DFT results

[PBE+D4] ordered In0.5Ga0.5N (11-20) [#156], 6.7 Å thick film (remark: doubtful: it includes the strain energy of another functional's geometry): surface energy = 1.60 J/m2
[AM05] SnNiCu2 (001) [#63], 8.7 Å thick film: surface energy = 1.49 J/m2